Simulation summary

rev-vdW-DF2 gives the dissociation of adsorbed TaF into adsorbed Ta and F on Si-terminated TaSi₂(101̄2) (remark: this method puts whole depositions too far uphill) a ΔE_rxn (species adsorbed separately) of 1.33 eV.
LAK on r2SCAN geometries predicts that an H atom (neighbours In at 1.91 Å (which has 5 O), Ga at 1.95 Å (4 O); nearest O at 1.99 and 2.27 Å) at interstitial H (charge 0; as H on metal; nearest metals In at 1.9 Å, Ga at 2.0 Å, Zn at 2.4 Å, In at 3.5 Å and Zn at 3.6 Å) in amorphous phase of In-Ga-Zn-O with 3:1:1 cation stoichiometry (remark: a learned potential made the glass; the structure isn't a minimum in HSE06; this form is never the stable one in HSE06) has a s-orbital spin population in the atom's PAW sphere of 0.167 electrons.